First-principles data

r2SCAN ΔSCF predicts that the metal atom (of those within 4 Å) whose 1s level changes most at interstitial H (charge +1) in amorphous In-Ga oxide (In:Ga = 1:2) (remark: not checked against measurements; a learned potential made the glass; without the cell's charged background, about 0.2 eV higher per unit of positive charge; some sites include a lasting rearrangement of the glass) has a core-level Ga 2p binding-energy shift (relative to its element's mean in the defect-free film, mean over 21 sites where that is Ga) of 0.23 eV, a core-level Ga 2p binding-energy shift (relative to its element's mean in the defect-free film, lowest of 21 sites where that is Ga) of -0.15 eV, a core-level Ga 2p binding-energy shift (relative to its element's mean in the defect-free film, highest of 21 sites where that is Ga) of 0.63 eV, a core-level Ga 2p binding-energy shift (relative to its element's mean in the defect-free film, mean over the 11 sites where it's bonded to 4 O) of 0.33 eV and a core-level Ga 2p binding-energy shift (relative to its element's mean in the defect-free film, mean over the 10 sites where it's bonded to 5 O) of 0.12 eV. r2SCAN ΔSCF predicts that a Ga atom (neighbours O at 1.86, 1.88, 1.95 and 2.17 Å; H at 1.67 Å; nearest metal Ga at 2.94 Å; 1.67 Å from the defect) at an O vacancy holding one H (charge -1; as H on metal; the missing O was bonded to 3 Ga; nearest metals Ga at 1.9 Å, Ga at 2.0 Å, Ga at 2.2 Å, Ga at 3.0 Å and Ga at 3.2 Å) in amorphous Ga2O3 (remark: not checked against measurements; a learned potential made the glass; metals trap two of the electrons; without the cell's charged background, about 0.2 eV higher per unit of positive charge) has a core-level Ga 2p binding-energy shift (relative to its element's mean in the defect-free film) of -0.34 eV.